DFT results

1. TaTe2 (space group C2/m): r2SCAN+rVV10 exfoliation energy 26.9 meV/Å^2, energy cost per atom of exfoliating a layer 106 meV atom⁻¹, single-layer electronic density of states at the Fermi energy 0.53 per eV per atom, monolayer work function 4.91 eV, monolayer thickness between outermost atomic centers 3.97 Å
2. SrCaRu (space group C2/m): r2SCAN+rVV10 exfoliation energy 53.8 meV/Å^2, energy cost per atom of exfoliating a layer 234 meV atom⁻¹, single-layer electronic density of states at the Fermi energy 0.88 per eV per atom, monolayer work function 2.92 eV, single-layer total magnetization 0.17 μB per formula unit